DFT results

HSEsol run on Ir7In in Fm-3m, #225 finished: volume = 14.3 Å³ per atom